Calculated properties

Crystal, Space group, Functional, Largest spin moment on one atom [μB]
Gd3CsNa2S6, C2/m, v2-sregTM, 6.793